interstitial C solute atom at the Σ27 asymmetric grain boundary of bcc Mo, (1 -4 1)/(-11 -4 5), 35.4°, site no. 36 of 67 in order of increasing energy from a machine-learning potential, 0.79 solutes per nm²
functional: DFT-r2SCAN
smallest distance between an carbon atom and any molybdenum atom: 1.99 Å
Bader partial charge on the C solute: -1.55 e
Voronoi volume of the carbon solute atom: 9.6 Å³